PET-MAD-S 1.6 (machine-learned potential) run on HfNbAl6 (C2/m), (010) surface, 9.7 Å film finished: surface energy γ = 1.99 J/m^2
DFT (PBEsol) run on (11-20) ordered In0.5Al0.5P0.5As0.5 surface (R3m), slab thickness = 8.2 Å finished: surface energy γ = 0.68 J/m^2
DFT-LDA run on tetragonal strontium molybdate(VI), (001) surface plane, slab thickness = 6.1 Å finished: electron affinity (EA) = 3.42 eV
DFT (PBE) run on rock-salt LiCl (Fm-3m) finished: a = 5.142 angstrom; vs measured: a = 5.14 Å (rock-salt, 323 K, salt in PDMS foam, dry N2, partly dehydrated, in situ XRD)